Simulation summary

Sn₂AlNb₅ (space group I4/mcm, No. 140)
functional: GGA-PBEsol
volume: 18.1 Å^3/atom

V2MoCr (space group Fm-3m), (110) surface, 12.6 Å film
functional: GGA-PBEsol
mean density of states in a window of roughly ±0.2 eV centred on EF: 1.007 states/eV per atom